## Eu-doped tetragonal (P42/nmc) ZrO2 with Eu on 12.5% of cation sites and compensating vacancies on 3.12% of O sites, zero stress, one Zr28Eu4O62 special quasirandom structure (SQS)
r2SCAN+rVV10 results
remark: the cell is held, and may deform if free
effective polar phonon frequency ω_eff: 232 cm⁻¹